BLYP run on HfMgO6Sc2 (R3, No. 146) finished: calculated band gap Eg = 4.5 eV
HSE06 hybrid DFT run on CuH6IrK2 (P-3m1, No. 164), +1% isotropic strain within the (0001) plane finished: calculated band gap Eg = 3.2 eV